We ran DD-PBE0 on HSE06 geometries on F in an interstitial position paired with a vanadium-for-Si substitution in 4H-carborundum (4H polytype, charge -2, spin 1, on the hexagonal site of Si, about Cs symmetry, nucleus: C with 3 Si at 1.83 to 1.84 Å and 1 V at 2.03 Å, 2.03 Å from the atom with the most spin) and found that its A_iso(¹³C) is -11.2 MHz, its axial component b of the carbon-13 hyperfine tensor (A∥ = a + 2b) is 1.00 MHz and its site spin magnetisation (Voronoi-cell integration) is 0.017 electrons.

When Si on C's site next to a vacancy of C in C (Fd-3m) (charge +1, spin 1/2, about C2h symmetry, nucleus: C with 4 C at 1.53 to 1.54 Å, 2.46 Å from the atom with the most spin, mean of 4 alike) is calculated with DD-PBE0 on HSE06 geometries, the A_iso(¹³C) is 6.74 MHz, the axial component b of the carbon-13 hyperfine tensor (A∥ = a + 2b) is 2.76 MHz and the site spin magnetisation (Voronoi-cell integration) is 0.017 electrons.